DFT results

At the HSE06 hybrid DFT level, In2CS in I-42d, no. 122 (+4.5% uniaxial strain parallel to [110]) shows a mean atomic volume of 20.9 Å³/atom.